Task: estimate the binary-encounter-Bethe (BEB) theory on Hartree-Fock orbitals with an ωB97M-V threshold result for gaseous MoClI (name: chloroiodomolybdenum) (remark: not checked against measurements; Hartree-Fock's electronic state may differ from DFT's).
Answer: total electron-impact ionization cross section at 70 eV 13.1 Å², total electron-impact ionization cross section at 100 eV 12.3 Å², total electron-impact ionization cross section at 200 eV 9.34 Å², total electron-impact ionization cross section at 500 eV 5.32 Å² and total electron-impact ionization cross section at 1000 eV 3.18 Å²

Task: estimate the binary-encounter-Bethe (BEB) theory on Hartree-Fock orbitals with an ωB97M-V threshold result for gaseous SH(NEtMe) (name: (ethylmethylamido)hydridosulfur) (remark: not checked against measurements).
Answer: total electron-impact ionization cross section at 70 eV 14.1 Å², total electron-impact ionization cross section at 100 eV 13.7 Å², total electron-impact ionization cross section at 200 eV 10.7 Å², total electron-impact ionization cross section at 500 eV 6.24 Å² and total electron-impact ionization cross section at 1000 eV 3.76 Å²

Q: What does binary-encounter-Bethe (BEB) theory on Hartree-Fock orbitals with an ωB97M-V threshold give for gaseous Al(allyl) (name: (allyl)aluminium) (remark: not checked against measurements)?
A: The total electron-impact ionization cross section at 70 eV is 11.1 Å², the total electron-impact ionization cross section at 100 eV is 10.4 Å², the total electron-impact ionization cross section at 200 eV is 7.83 Å², the total electron-impact ionization cross section at 500 eV is 4.43 Å² and the total electron-impact ionization cross section at 1000 eV is 2.64 Å².

Task: estimate the binary-encounter-Bethe (BEB) theory on Hartree-Fock orbitals with an ωB97M-V threshold result for gaseous FeH2(CO)4 (name: tetracarbonyldihydridoiron) (remark: not checked against measurements; Hartree-Fock's electronic state may differ from DFT's).
Answer: total electron-impact ionization cross section at 70 eV 13.1 Å², total electron-impact ionization cross section at 100 eV 13.6 Å², total electron-impact ionization cross section at 200 eV 12.0 Å², total electron-impact ionization cross section at 500 eV 7.74 Å² and total electron-impact ionization cross section at 1000 eV 4.89 Å²

Q: What does binary-encounter-Bethe (BEB) theory on Hartree-Fock orbitals with an ωB97M-V threshold give for gaseous CHClI (name: chloroiodomethyl radical) (remark: not checked against measurements)?
A: The total electron-impact ionization cross section at 70 eV is 10.3 Å², the total electron-impact ionization cross section at 100 eV is 9.71 Å², the total electron-impact ionization cross section at 200 eV is 7.32 Å², the total electron-impact ionization cross section at 500 eV is 4.12 Å² and the total electron-impact ionization cross section at 1000 eV is 2.45 Å².

Q: What does binary-encounter-Bethe (BEB) theory on Hartree-Fock orbitals with an ωB97M-V threshold give for gaseous ZrCp2Cl2 (name: dichlorobis(cyclopentadienyl)zirconium) (remark: not checked against measurements; Hartree-Fock's electronic state may differ from DFT's)?
A: The total electron-impact ionization cross section at 70 eV is 30.7 Å², the total electron-impact ionization cross section at 100 eV is 29.8 Å², the total electron-impact ionization cross section at 200 eV is 23.5 Å², the total electron-impact ionization cross section at 500 eV is 13.7 Å² and the total electron-impact ionization cross section at 1000 eV is 8.32 Å².

Task: estimate the binary-encounter-Bethe (BEB) theory on Hartree-Fock orbitals with an ωB97M-V threshold result for gaseous IrBr3 (name: iridium tribromide) (remark: not checked against measurements; Hartree-Fock's electronic state may differ from DFT's).
Answer: total electron-impact ionization cross section at 70 eV 15.8 Å², total electron-impact ionization cross section at 100 eV 15.1 Å², total electron-impact ionization cross section at 200 eV 11.7 Å², total electron-impact ionization cross section at 500 eV 6.76 Å² and total electron-impact ionization cross section at 1000 eV 4.07 Å²

Task: estimate the binary-encounter-Bethe (BEB) theory on Hartree-Fock orbitals with an ωB97M-V threshold result for gaseous phenol (remark: not checked against measurements).
Answer: total electron-impact ionization cross section at 70 eV 13.9 Å², total electron-impact ionization cross section at 100 eV 13.7 Å², total electron-impact ionization cross section at 200 eV 11.0 Å², total electron-impact ionization cross section at 500 eV 6.55 Å² and total electron-impact ionization cross section at 1000 eV 3.99 Å²

Q: What does binary-encounter-Bethe (BEB) theory on Hartree-Fock orbitals with an ωB97M-V threshold give for gaseous RhBr3 (name: rhodium tribromide) (remark: not checked against measurements; Hartree-Fock's electronic state may differ from DFT's; a ground state's spin is unsure)?
A: The total electron-impact ionization cross section at 70 eV is 16.8 Å², the total electron-impact ionization cross section at 100 eV is 16.0 Å², the total electron-impact ionization cross section at 200 eV is 12.3 Å², the total electron-impact ionization cross section at 500 eV is 7.11 Å² and the total electron-impact ionization cross section at 1000 eV is 4.28 Å².

Task: estimate the binary-encounter-Bethe (BEB) theory on Hartree-Fock orbitals with an ωB97M-V threshold result for gaseous TiI4 (name: titanium tetraiodide) (remark: not checked against measurements; Hartree-Fock's electronic state may differ from DFT's).
Answer: total electron-impact ionization cross section at 70 eV 23.0 Å², total electron-impact ionization cross section at 100 eV 21.1 Å², total electron-impact ionization cross section at 200 eV 15.5 Å², total electron-impact ionization cross section at 500 eV 8.57 Å² and total electron-impact ionization cross section at 1000 eV 5.07 Å²

Task: estimate the binary-encounter-Bethe (BEB) theory on Hartree-Fock orbitals with an ωB97M-V threshold result for gaseous Se(SiMe3) (name: (trimethylsilyl)selenium) (remark: not checked against measurements).
Answer: total electron-impact ionization cross section at 70 eV 15.9 Å², total electron-impact ionization cross section at 100 eV 15.1 Å², total electron-impact ionization cross section at 200 eV 11.5 Å², total electron-impact ionization cross section at 500 eV 6.54 Å² and total electron-impact ionization cross section at 1000 eV 3.91 Å²

Task: estimate the binary-encounter-Bethe (BEB) theory on Hartree-Fock orbitals with an ωB97M-V threshold result for gaseous CrBr (name: chromium monobromide) (remark: not checked against measurements; Hartree-Fock's electronic state may differ from DFT's).
Answer: total electron-impact ionization cross section at 70 eV 8.07 Å², total electron-impact ionization cross section at 100 eV 7.58 Å², total electron-impact ionization cross section at 200 eV 5.85 Å², total electron-impact ionization cross section at 500 eV 3.43 Å² and total electron-impact ionization cross section at 1000 eV 2.09 Å²

Task: estimate the binary-encounter-Bethe (BEB) theory on Hartree-Fock orbitals with an ωB97M-V threshold result for gaseous W(SiMe3)F5 (name: pentafluoro(trimethylsilyl)tungsten) (remark: not checked against measurements; Hartree-Fock's electronic state may differ from DFT's).
Answer: total electron-impact ionization cross section at 70 eV 18.1 Å², total electron-impact ionization cross section at 100 eV 18.7 Å², total electron-impact ionization cross section at 200 eV 16.1 Å², total electron-impact ionization cross section at 500 eV 10.1 Å² and total electron-impact ionization cross section at 1000 eV 6.31 Å²

Task: estimate the binary-encounter-Bethe (BEB) theory on Hartree-Fock orbitals with an ωB97M-V threshold result for gaseous ZnEt2(AsH3) (name: (arsine)diethylzinc) (remark: not checked against measurements).
Answer: total electron-impact ionization cross section at 70 eV 19.5 Å², total electron-impact ionization cross section at 100 eV 18.8 Å², total electron-impact ionization cross section at 200 eV 14.9 Å², total electron-impact ionization cross section at 500 eV 8.86 Å² and total electron-impact ionization cross section at 1000 eV 5.45 Å²

Q: What does binary-encounter-Bethe (BEB) theory on Hartree-Fock orbitals with an ωB97M-V threshold give for gaseous Si(NEt2)(OMe)3 (name: (diethylamino)trimethoxysilane) (remark: not checked against measurements)?
A: The total electron-impact ionization cross section at 70 eV is 27.2 Å², the total electron-impact ionization cross section at 100 eV is 27.1 Å², the total electron-impact ionization cross section at 200 eV is 22.1 Å², the total electron-impact ionization cross section at 500 eV is 13.3 Å² and the total electron-impact ionization cross section at 1000 eV is 8.10 Å².

Task: estimate the binary-encounter-Bethe (BEB) theory on Hartree-Fock orbitals with an ωB97M-V threshold result for gaseous Zn(OSiMe3)2 (name: bis(trimethylsiloxo)zinc) (remark: not checked against measurements).
Answer: total electron-impact ionization cross section at 70 eV 27.7 Å², total electron-impact ionization cross section at 100 eV 27.4 Å², total electron-impact ionization cross section at 200 eV 22.2 Å², total electron-impact ionization cross section at 500 eV 13.4 Å² and total electron-impact ionization cross section at 1000 eV 8.25 Å²

Q: What does binary-encounter-Bethe (BEB) theory on Hartree-Fock orbitals with an ωB97M-V threshold give for gaseous TaI5 (name: tantalum pentaiodide) (remark: not checked against measurements; its ionization threshold is unsure; Hartree-Fock's electronic state may differ from DFT's)?
A: The total electron-impact ionization cross section at 70 eV is 29.1 Å², the total electron-impact ionization cross section at 100 eV is 26.6 Å², the total electron-impact ionization cross section at 200 eV is 19.4 Å², the total electron-impact ionization cross section at 500 eV is 10.6 Å² and the total electron-impact ionization cross section at 1000 eV is 6.28 Å².

Task: estimate the binary-encounter-Bethe (BEB) theory on Hartree-Fock orbitals with an ωB97M-V threshold result for gaseous HfCpMe3 (name: (cyclopentadienyl)trimethylhafnium) (remark: not checked against measurements; Hartree-Fock's electronic state may differ from DFT's).
Answer: total electron-impact ionization cross section at 70 eV 24.1 Å², total electron-impact ionization cross section at 100 eV 23.3 Å², total electron-impact ionization cross section at 200 eV 18.3 Å², total electron-impact ionization cross section at 500 eV 10.7 Å² and total electron-impact ionization cross section at 1000 eV 6.46 Å²

Task: estimate the binary-encounter-Bethe (BEB) theory on Hartree-Fock orbitals with an ωB97M-V threshold result for gaseous Rh(CO)(PF3) (name: carbonyl(trifluorophosphine)rhodium) (remark: not checked against measurements; its ionization threshold is unsure; Hartree-Fock's electronic state may differ from DFT's).
Answer: total electron-impact ionization cross section at 70 eV 12.7 Å², total electron-impact ionization cross section at 100 eV 13.1 Å², total electron-impact ionization cross section at 200 eV 11.5 Å², total electron-impact ionization cross section at 500 eV 7.37 Å² and total electron-impact ionization cross section at 1000 eV 4.63 Å²

Task: estimate the binary-encounter-Bethe (BEB) theory on Hartree-Fock orbitals with an ωB97M-V threshold result for gaseous PMe (name: methylphosphorus) (remark: not checked against measurements).
Answer: total electron-impact ionization cross section at 70 eV 6.93 Å², total electron-impact ionization cross section at 100 eV 6.48 Å², total electron-impact ionization cross section at 200 eV 4.85 Å², total electron-impact ionization cross section at 500 eV 2.72 Å² and total electron-impact ionization cross section at 1000 eV 1.62 Å²

Q: What does binary-encounter-Bethe (BEB) theory on Hartree-Fock orbitals with an ωB97M-V threshold give for gaseous CrF (name: chromium monofluoride) (remark: not checked against measurements; Hartree-Fock's electronic state may differ from DFT's)?
A: The total electron-impact ionization cross section at 70 eV is 4.44 Å², the total electron-impact ionization cross section at 100 eV is 4.51 Å², the total electron-impact ionization cross section at 200 eV is 3.96 Å², the total electron-impact ionization cross section at 500 eV is 2.59 Å² and the total electron-impact ionization cross section at 1000 eV is 1.65 Å².

Q: What does binary-encounter-Bethe (BEB) theory on Hartree-Fock orbitals with an ωB97M-V threshold give for gaseous Ge(OH)(Me-amd) (name: (N,N'-dimethylacetamidinato)(hydroxo)germanium) (remark: not checked against measurements)?
A: The total electron-impact ionization cross section at 70 eV is 18.6 Å², the total electron-impact ionization cross section at 100 eV is 18.3 Å², the total electron-impact ionization cross section at 200 eV is 14.6 Å², the total electron-impact ionization cross section at 500 eV is 8.66 Å² and the total electron-impact ionization cross section at 1000 eV is 5.27 Å².

Task: estimate the binary-encounter-Bethe (BEB) theory on Hartree-Fock orbitals with an ωB97M-V threshold result for gaseous TiOI2 (name: diiodooxotitanium) (remark: not checked against measurements; Hartree-Fock's electronic state may differ from DFT's).
Answer: total electron-impact ionization cross section at 70 eV 14.0 Å², total electron-impact ionization cross section at 100 eV 13.2 Å², total electron-impact ionization cross section at 200 eV 10.0 Å², total electron-impact ionization cross section at 500 eV 5.74 Å² and total electron-impact ionization cross section at 1000 eV 3.45 Å²

Q: What does binary-encounter-Bethe (BEB) theory on Hartree-Fock orbitals with an ωB97M-V threshold give for gaseous SnCl2(OEt) (name: dichloro(ethoxo)tin) (remark: not checked against measurements)?
A: The total electron-impact ionization cross section at 70 eV is 15.9 Å², the total electron-impact ionization cross section at 100 eV is 15.4 Å², the total electron-impact ionization cross section at 200 eV is 12.2 Å², the total electron-impact ionization cross section at 500 eV is 7.09 Å² and the total electron-impact ionization cross section at 1000 eV is 4.28 Å².